Calculated properties

According to HSE06, GaNaO₂ (space group I-42d) has a calculated smallest direct gap of 4.532 eV. At the HSEsol level, TaRbAs₂ (space group I-42d) (keeping the KTaAs₂ lattice) shows a calculated smallest direct gap of 0.929 eV. According to HSE06, WAlGaO₆ (space group P-31c) has a calculated smallest direct gap of 4.129 eV. At the LDA level, CdKClBr₂ (space group P2₁/m) shows a calculated smallest direct gap of 2.833 eV.